{"compound": "Ba4Cl3F5", "space_group": "No. 6", "method": "RPBE+D3", "remark": "doubtful: it includes the strain energy of another functional's geometry", "BaF2–BaCl2 mixing energy (Pnma endmembers as reference) [meV/atom]": 46.87}